Computed values

| formula | space group | system | method | remark | result | measured |
|---|---|---|---|---|---|---|
| cubic Sn2LaKO6 | Fm-3m, no. 225 | - | MACE-MPA-0+D3(BJ) (machine-learned potential) | - | frequency of the lowest Γ-point optical mode (negative values denote imaginary frequencies) -234.1 1/cm | - |
| InGaAsSb | P3m1 | - | PET-MAD-S 1.6 (machine-learned potential) | - | enthalpy of formation -0.30 eV atom⁻¹ | - |
| TaNbAl6 | C2/m | - | PET-OMat-S (machine-learned potential) | - | G_Hill 91.73 GPa; VRH-averaged elastic modulus E 221.4 GPa | - |
| monoclinic PdMn2Na3O6 | C2/m, no. 12 | - | r2SCAN | - | largest on-site spin moment 4.100 μ_B | - |
| rhombohedral ordered Al0.5Ga1.5O3 | R-3, no. 148 | - | r2SCAN | - | enthalpy of formation -2.41 eV atom⁻¹ | - |
| cubic In4PN3 | P-43m, no. 215 | - | r2SCAN | without LO-TO splitting | maximum zone-center phonon frequency (no LO-TO splitting) 498 1/cm | - |
| κ-AlFe3C | - | - | PBEsol | - | unit-cell edge length a 3.713 Å; density 6.702 g/cm³; mean nearest-neighbour distance 2.010 Å | a = 3.758 Å (CaTiO3 type) |
| orthorhombic Ni5Co4Fe2Mn | Pmm2, no. 25 | +1.6% biaxial strain in the (001) plane | PBE | - | DOS near E_F (about ±0.4 eV) 1.017 states/eV per atom; spin polarization ratio near the Fermi energy -39.34 %; largest on-site spin moment 3.103 μ_B; ΔE vs. the undeformed cell 3.625 meV atom⁻¹; average in-plane stress (tensile positive) 3.142 GPa | - |
| tetragonal TaTiO4 | P-4m2, no. 115 | - | PET-OMat-S (machine-learned potential) | - | volume per atom 10.4 Å3/atom | - |
| trigonal PdCo2 | P-3m1, no. 164 | -3% biaxial strain in the (0001) plane | r2SCAN | - | frequency of the lowest Γ-point optical mode (negative values denote imaginary frequencies) 92.71 1/cm | - |
| CuPt-ordered GaAlAs2 | R3m | - | GFN1-xTB (tight binding) | - | volume per atom 22.8 Å3/atom | - |
| cubic ordered Ta0.5Nb0.5Mo2 | F-43m, no. 216 | - | SevenNet-0 (machine-learned potential) | - | G_Hill 26.88 GPa; VRH-averaged elastic modulus E 77.22 GPa; second-order elastic constant C11 226.2 GPa; second-order elastic constant C12 190.8 GPa; second-order elastic constant C44 35.55 GPa; isotropic Poisson ratio (VRH) 0.436 | - |